First-principles data

MgGaAlO4 in Imma, no. 74 (cell parameters taken from MgInAlO4) was studied in optB88-vdW, where its calculated VBM–CBM gap equals 3.16 eV.

Within HSE06, CaCd3O4 in Pmmm, no. 47 is found to have a calculated VBM–CBM gap of 1.56 eV.

Lu2BiSbO6 in R3, no. 146 (biaxially strained by +0.5% in the (0001) plane) was studied in HSE06, where its calculated VBM–CBM gap equals 4.03 eV.

Experiment gives HfSiO4 (amorphous) a band gap of 6.0 eV. Within HSE06, hafnium silicate (HfSiO4) in I41/amd, no. 141 is found to have a calculated VBM–CBM gap of 7.24 eV.

NiCu3Mg2 in P-3m1, no. 164 was studied in HSE06, where its calculated VBM–CBM gap equals 0.00 eV.

Within HSE06, Cd2Sn2AsP2Sb in C2, no. 5 is found to have a calculated VBM–CBM gap of 0.59 eV.

Within r2SCAN, Ac2YTl3Te6 in C2/m (-1% biaxial strain in the (010) plane) is found to have a calculated VBM–CBM gap of 1.36 eV.

Within vdW-DF3-opt1, NbMo2W in Ama2, no. 40 is found to have a calculated VBM–CBM gap of 0.00 eV.

In the lab, SrHfO3 (cubic perovskite, Pm-3m) shows a band gap of 6.1 eV. strontium hafnate (SrHfO3) in R-3, no. 148 was studied in MS0, where its calculated VBM–CBM gap equals 5.28 eV.

Cs2AgCl7 in I4/mmm, no. 139 was studied in GW (G0W0@HSE06), where its calculated VBM–CBM gap equals 3.03 eV.

Within HISS, palmierite-type Ba3Nb2O8 (biaxially strained by -0.8% in the (0001) plane) is found to have a calculated VBM–CBM gap of 6.93 eV.

cubic perovskite CsYbCl3 in Pm-3m, no. 221 was studied in r²SCANh, where its calculated VBM–CBM gap equals 2.31 eV.

In experiments on unstrained Ti3N4 (phase not stated), the optical gap is 0.93 eV. Within PBEsol, titanium(IV) nitride (Ti3N4) in R-3m, no. 166 (cell parameters taken from Zr3N4) is found to have a calculated VBM–CBM gap of 0.00 eV.

AlB3N4 in P-4m2, no. 115 (+3% uniaxial strain parallel to [110]) was studied in DD-RSH-CAM, where its calculated VBM–CBM gap equals 5.38 eV.

Within r2SCAN, Fe5Co in Cmmm, no. 65 is found to have a calculated VBM–CBM gap of 0.00 eV.

Cd2SnSiP4 in I-4, no. 82 (biaxially strained by +2.4% in the (110) plane) was studied in LDA, where its calculated VBM–CBM gap equals 0.71 eV.

NbTiC2 in P4/mmm was studied in r²SCAN+D3(BJ)-ATM, where its calculated VBM–CBM gap equals 0.00 eV.

LiScAuAl in F-43m, no. 216 was studied in GW (G0W0@r²SCAN), where its calculated VBM–CBM gap equals 0.65 eV.

Within MS-PBEl, BaPdSn in P63/mmc (on the lattice of BaCuSn) is found to have a calculated VBM–CBM gap of 0.00 eV.

Ga4As2BiP in I-4, no. 82 (biaxially strained by -0.8% in the (110) plane) was studied in HSE06, where its calculated VBM–CBM gap equals 0.74 eV.

KNa2SbO4 in I-42m, no. 121 (cell parameters taken from RbNa2SbO4) was studied in RS-DDH, where its calculated VBM–CBM gap equals 6.19 eV.

Lu2SSe2 in Immm was studied in HSE06, where its calculated VBM–CBM gap equals 1.80 eV.

Within r²SCAN+SOC, ZrAuAl in P63mc is found to have a calculated VBM–CBM gap of 0.00 eV.

Hf2VMo2 in R-3m, no. 166 (+3.6% strain along [11-20], no Poisson relaxation) was studied in vdW-DF3-opt2, where its calculated VBM–CBM gap equals 0.00 eV.